DFT results

HSE06 ΔSCF on r2SCAN+rVV10 geometries run on hydroxylated β-Ga2O3(010), with 5.8 terminal OH and 5.8 bridging OH per nm², C atom (in C4H10GaO3; bonded to 3 H and C) of the adsorbed product of the step O-GaEt2* + O3 → O-GaEt(CH2CH2-OOOH)* (earlier: GaEt3 binds at O-H and loses Et as C2H6), coverage 0.73 per nm² (remark: not checked against measurements; the product may have lower forms) finished: ΔEB(C 1s) relative to C bound to 3 H and C in the free Ga(C2H5)3 molecule = -0.71 eV
r2SCAN run on bixbyite indium(III) oxide (Ia-3), V_O-V_In associate, In site, CN = 6 (O), d_avg = 2.19 Å, M = 2 μB (q = +3), 1 μB (q = +2) (remark: the same atoms are lower as another defect; one charge would lose its carrier to a band) finished: total mass-weighted distortion ΔQ (+3/+2) = 2.17 amu^½ Å, peak atomic displacement for the +3/+2 charge-state pair = 0.11 Å